InVSbO6 [C2/c, #15], Mössbauer signal from 121Sb nuclei / DFT (r2SCAN) / chemical isomer shift of antimony with respect to InSb: 7.80 mm/s / eQV_zz(Sb): 3.32 mm/s / zz component of the Sb electric-field-gradient tensor in its principal axis system: -7.57 ×10²¹ V/m² / ηQ(Sb): 0.67